Calculated properties

- (0001) surface of β-Si3N4 with NH2 and NH coverages of 6.0 and 6.0 nm⁻², N atom (in C4H14HfN3; bonded to 2 H and Hf; accepting an H bond from N) of the adsorbed product of the step N-Hf(NMe2)3* + NH3 → N-Hf(NH2)(NMe2)2* + HNMe2 (earlier: Hf(NMe2)4 binds at N-H and loses NMe2 as HNMe2), adsorbed at an areal density of 0.67/nm²: r2SCAN+rVV10 (remark: the product may have lower forms) d(N–H) 1.01 angstrom, d(N–Hf) 2.11 angstrom, r(H···A) as hydrogen-bond acceptor from N–H 2.08 angstrom, vertical offset Δz from the highest non-H atom of the pre-adsorption surface 2.2 angstrom
- beta-Ga2O3, point defect Al_Ga, tetrahedral Ga site, neutral, 1e20 defects/cm³, axes b < c < a: r2SCAN + T-matrix and Boltzmann transport (remark: this method missed its lab check) a-axis phonon thermal conductivity at room temperature 13.8 W/(m K), κL along b at room temperature 22.0 W/(m K), lattice thermal conductivity perpendicular to the ab plane at room temperature 17.8 W/(m K)
- one adsorbed Ir atom on an Ti(0001) substrate, no reaction with the surface: r2SCAN+rVV10 (remark: this method missed its lab check; the slab's magnetism may be an artefact) binding energy relative to the free atom (positive = bound) 8.04 eV
- model 3 of SiO2 on polar 4H-SiC surfaces, C atom (bonded to 3 Si at 1.78 to 1.79 Å; 0.0 Å from the defect's centre; 0.8 Å into the 4H-SiC from the interface at the C face (000-1) of 4H-SiC) at a C dangling bond (backed by three Si) (charge -1; 0.8 Å into the 4H-SiC from the interface at the C face (000-1) of 4H-SiC) in a stack: HSE06 (remark: one small model of the interface) q_IAO(C) in the ground state -1.20 e
- dried amorphous SiO2, with strained, exposed Si and 1.4 free OH per nm², PH3 adsorbed, 1.45 nm² cell: optB88-vdW//r2SCAN+rVV10 (remark: not checked against measurements; one patch of a glass that a learned potential made; the slab has a lower form) E_ads of the molecule (negative = bound) -0.68 eV
- an antiparallel bilayer of PtSe2 on ZrS2 in AbC AcB stacking, sites lettered from the bottom, anions in capitals, strained to a common lattice: LDA (remark: not checked against measurements) vertical separation between the closest atomic planes of neighboring layers 2.847 angstrom, electrostatic potential offset between vacuum plateaus (top minus bottom) 37.6 mV, interlayer shear mode of rigid layers 17.4 1/cm, interlayer breathing frequency ωLB in the rigid-layer model 37.5 1/cm
- amorphous In-Ga-Zn-O (In:Ga:Zn = 10:1:1), In atom (bonded to 5 O; 3.93 Å from the defect) at an O vacancy (charge +2; the missing O was bonded to 3 In and 1 Zn; nearest metals Zn at 2.3 Å, In at 2.3 Å, In at 2.4 Å, In at 2.7 Å and Zn at 3.1 Å): HSE06 on r2SCAN geometries (remark: such values missed their lab check, which had only other elements; a learned potential made the glass) ¹¹⁵In quadrupolar coupling constant C_Q -380 MHz
- (111) face of silicon with every top atom singly terminated by hydrogen and a subsequent HF loading of 2.6 nm⁻², recoil ejection of SiF3 from the surface, 1.15 nm² cell, 0 K, initial velocity along the outward normal given to the whole SiF3 unit, which is anchored by 1 Si-Si bond and whose Si sits 0.65 Å below the top atom: r²SCAN (remark: on a coarse k-mesh that may miss the band edges) calculated energy gap of the slab prior to the recoil event 1.56 eV
- aqueous reaction SiF2(NH2)(N(SiH3)2) + H3PO4 → SiF2(NH2)(OP(O)(OH)2) + SiH3(NHSiH3), in pure water, 1 M undissociated molecules, continuum solvation only: LC-ωPBE-D3(BJ)/SMD//B3LYP-D4 (remark: checked against only a few measurements) ΔG of reaction (25 °C) -24.3 kJ mol⁻¹
- the reaction CH2C(O)CHC(CH)O* → CH2C(O)CHC(C)O* + H* on Rh(211): optB88-vdW//rev-vdW-DF2 (remark: the same calculation in rev-vdW-DF2 missed its lab check) intrinsic activation energy of the surface step, from the adsorbed reactant 0.69 eV
- SiCl2F2(ads) on Si-terminated WSi2(112), tetragonal phase: optB88-vdW//rev-vdW-DF2 (remark: the same calculation in rev-vdW-DF2 missed its lab check on binding energies) harmonic ΔG_ads at 200 °C, 10 Pa 0.78 eV, harmonic ΔG_ads at 300 °C, 10 Pa 1.02 eV, harmonic ΔG_ads at 400 °C, 10 Pa 1.25 eV
- ZnGaInO4 [P2/m], H_i–O_i pair, no cation disorder, net spin moment per supercell 1 μB in charge state 0 and 0 μB in charge state -1: DD-r2SCAN (remark: one charge is never the lowest (negative U)) ΔQ in the one-dimensional configuration coordinate diagram (0/-1) 6.09 amu^½ Å, maximum displacement of any atom between the q = 0 and q = -1 geometries 0.59 angstrom
- doubly H-occupied O vacancy in amorphous gallium zinc oxide (Ga/Zn = 2/1), at EF = E_CBM, against ½O2 and ½H2: HISS (remark: a learned potential made the glass; not checked against measurements) σ(E_f) over sites, q = +2 0.69 eV, σ(E_f) over sites, q = 0 0.29 eV
- substitutional N_O in a TiN(111)/o-Hf0.5Zr0.5O2/TiN(111) stack, distance to the outermost electrode plane 1.4 Å, interface 2, neighbours: 2 Hf, 3 Ti, sheet density 6.3×10¹³ cm⁻²: PBEsol (remark: one site in one model; the oxide holds a little charge at the Fermi level; only its sign was checked against measurements) ΔΦe, positive for increasing effective work function 0.04 eV
- CoSi2 [Fm-3m], isolated 0.71 nm thick (100) slab, 5 atomic layers, Si-terminated on both sides, ordered H adlayer of 7.1 atoms/nm² on the top surface: r²SCAN DOS at EF per conductor atom 0.307 states/(eV atom)
- bare Mo(110), reaction SiCl4 → SiCl3* + Cl* (dissociative adsorption), 1.12 nm² cell: r2SCAN+rVV10 (remark: this method missed its lab check on barriers) forward reaction barrier from the adsorbed state 0.06 eV, apparent barrier referenced to separated reactants -0.71 eV, ΔE‡_overall, largest rise from any state to a subsequent one 0.06 eV
- CH3CH(CH2)O adsorbed on Si/Ti-terminated C54-TiSi2(131) (axes a < b < c): rev-vdW-DF2 d(C_ads–Si_surf), shortest 1.96 angstrom, d(C_ads–Ti_surf), shortest 2.62 angstrom, d(H_ads–Ti_surf), shortest 2.11 angstrom, d(O_ads–Ti_surf), shortest 1.82 angstrom, longest C–C bond in the adsorbed species 1.54 angstrom, d(C–O) in the adsorbate 1.41 angstrom
- the gas-phase reaction SiCl2(SMe2) → SiCl2 + Me2S: CCSD(T)//PBE0-D3(BJ) (remark: not checked against measurements) BDE at 298 K 67.5 kJ mol⁻¹
- clean copper (111) surface, reaction [C6H6N]* + Hf(OtBu)4 → OtBu* + [C6H6N]Hf(OtBu)3 (Hf(OtBu)4 = tetrakis(tert-butoxo)hafnium) at a full inhibitor layer of aniline (bound by aniline → C6H6N* + ½ H2; 5.4 per nm²), 1.48 nm² supercell: optB88-vdW//r2SCAN+rVV10 (remark: not checked against measurements; a surface atom is drawn up, over an unknown barrier; an inhibitor lifts off the surface, over an unknown barrier; an unconfirmed saddle) transition-state energy referenced to the reactants at infinite separation 0.87 eV, transition-state energy relative to the adsorbed state 1.89 eV
- reaction H2* + F* → HF* + H* on Si-terminated hexagonal MoSi2(10-11): rev-vdW-DF2 (remark: DFT didn't follow the whole path) breaking H–H bond length in the transition state 1.10 angstrom, length of the forming H-F bond in the transition state 1.17 angstrom, magnitude of the imaginary vibrational wavenumber at the saddle point, slab kept rigid 881 1/cm, Bader charge on the adsorbate in the transition state (net) -0.70 e, zero-point energy correction to the forward activation energy -0.01 eV
- Cl-covered Si(001)-2×1, reaction GeH4(g) + Cl* → GeH3* + HCl(g) (exchange with a surface group; the two bonds swap partners) at a surface Ge atom next to Si, 2.36 nm² cell: transition-state theory on ωB97M-V//r2SCAN+rVV10 (remark: not checked against measurements) log10 of the reaction rate per free site in s⁻¹ from the gas at 1 Torr and 400 °C -8.0, log10 of the reaction rate per free site in s⁻¹ from the gas at 1 Torr and 600 °C -5.4, log10 of the reaction rate per free site in s⁻¹ from the gas at 1 Torr and 800 °C -3.8, log10 of the reaction rate per free site in s⁻¹ from the gas at 1 Torr and 1000 °C -2.6
- the gas-phase dissociation C2F5I → CF3CFI + F, parent molecule: pentafluoroiodoethane: ωB97M-V//ωB97X-D3(BJ) (remark: not checked against measurements) BDE(0 K) 4.90 eV
- amorphous In-Ga-Zn-O (In:Ga:Zn = 2:2:1), O atom (bonded to 2 In and 1 Ga; to 2 In and 2 Ga without the defect; 3.89 Å from the defect) at interstitial H (charge +1; as a hydroxyl; nearest metals Zn at 2.4 Å, In at 2.6 Å, In at 2.7 Å, Zn at 2.8 Å and Ga at 2.9 Å): r²SCAN (remark: not checked against measurements; a learned potential made the glass; without the cell's charged background, about 0.2 eV higher per unit of positive charge; with the core hole its sign may differ) O 1s XPS binding energy shift (initial-state approximation) referenced to the mean of all O sites in the defect-free film -0.08 eV, initial-state chemical shift of the O 1s XPS binding energy from the same atom's defect-free value -0.22 eV
- gas-phase reaction Cu(acac)2 + H2 → CuH(acac) + Hacac, acac: acetylacetonato: ωB97M-V//PBE0-D3(BJ) (remark: not checked against measurements; the saddle lies below the separated products; oxidative addition wasn't searched) HTS − ΣH(separated reactants) at 298 K, one step 132.7 kJ mol⁻¹, one-step Gibbs activation energy at 298 K and 1 bar with respect to the free reactants 162 kJ mol⁻¹, one-step Gibbs activation energy at 500 K and 1 bar with respect to the free reactants 184 kJ mol⁻¹, one-step Gibbs activation energy at 700 K and 1 bar with respect to the free reactants 207 kJ mol⁻¹
- O vacancy with added F near the amorphous Al2O3/amorphous In3GaZn2O8 interface, 5.2 Å from interface 1 on the amorphous Al2O3 side: HSE06 (remark: one site in one model) total spin magnetic moment (q = +1) 0.00 Bohr magnetons, nearest-neighbor distance of the F atom, to Al, charge state +1 1.805 angstrom, IAO charge of the F atom, charge state +1 -0.47 e
- transformation of surface-bound Ti(NH3)Br2 into surface-bound Ti(HBr)(NH2)Br on the nitrogen/titanium-terminated (100) face of TiN: rev-vdW-DF2 d(N–H) at the transition state for the bond being cleaved 2.36 angstrom, length of the forming Br-H bond in the transition state 1.44 angstrom, magnitude of the imaginary vibrational wavenumber at the saddle point, slab kept rigid 296 1/cm, Bader charge on the adsorbate in the transition state (net) -0.07 e, zero-point energy correction to the forward activation energy -0.18 eV
- gas-phase dissociative electron attachment e⁻ + AlH2(OtBu) → AlH(OtBu)⁻ + H: ωB97M-V//ωB97X-D3(BJ) (remark: not checked against measurements) 0 K thermochemical threshold energy 2.43 eV
- C_ad on free-standing ML h-BN: HSE06 (remark: such sites, shapes and spins missed their lab check) N_↑ − N_↓ (q = -1) 1 Bohr magnetons, shortest C–B interatomic distance at charge -1 1.60 angstrom, C Bader charge, charge state -1 -1.00 e, N_↑ − N_↓ (q = -2) 0.0 Bohr magnetons, shortest C–B interatomic distance at charge -2 1.58 angstrom, C Bader charge, charge state -2 -1.66 e
- Ta(NH2)I2_ad + H_ad → Ta(NH2)I_ad + HI_ad on TaN(10-11) (ε phase, N-terminated): harmonic transition-state theory on RPBE//rev-vdW-DF2 (remark: a much lower path may exist; no saddle, and the path may rise further) log10 of the forward reaction rate per site in s⁻¹ at unit coverages and 200 °C -18.3, log10 of the forward reaction rate per site in s⁻¹ at unit coverages and 300 °C -12.8, log10 of the forward reaction rate per site in s⁻¹ at unit coverages and 400 °C -8.9, log10 of the reverse reaction rate per site in s⁻¹ at unit coverages and 300 °C 2.8
- gas-phase abstraction Pt(CH3)2(cod) + OH → Pt(cyclo[CH2CH2CHCHCH2CHCHCH])(CH3)2 + H2O, cod: 1,5-cyclooctadiene: ωB97X-D3(BJ) length of the first reactant's carbon–hydrogen bond undergoing reaction 1.11 angstrom, Mayer bond order (MBO) of the reactive C–H bond in the first reactant 0.94, q_Hirshfeld(Pt) in the first reactant 0.36 e, Hirshfeld atomic charge of the carbon at the reaction centre in the first reactant -0.07 e
- reaction C2* → 2 C* on Ni/Si-terminated NiSi(010) (axes b < a < c): r2SCAN+rVV10//rev-vdW-DF2 (remark: the same calculation in rev-vdW-DF2 missed its lab check; the surface itself rearranges) intrinsic activation energy of the surface step, from the adsorbed reactant 1.51 eV
- one Ir atom on free-standing monolayer 1H-WS2 with two neighbouring S vacancies in the upper face: HSE06+rVV10 on r2SCAN+rVV10 geometries (remark: not checked against measurements; the highest hop lies on one face, not in the crossing) through-sheet diffusion barrier from above, starting at the landing site 4.14 eV, out-of-plane diffusion barrier across the sheet from the bottom side, from the landing site 1.42 eV